When monoclinic CsLiAu2S2 [C2/m] is calculated with rev-vdW-DF2 (remark: doubtful: it includes the strain energy of another functional's geometry), the enthalpy of mixing ΔH_mix from the P-3m1 end members CsLi3S2 and CsAu3S2 is -77.70 meV atom⁻¹. We ran rev-vdW-DF2 on monoclinic CsLi2AuS2 [C2/m] (remark: doubtful: it includes the strain energy of another functional's geometry) and found that its enthalpy of mixing ΔH_mix from the P-3m1 end members CsLi3S2 and CsAu3S2 is -75.36 meV atom⁻¹.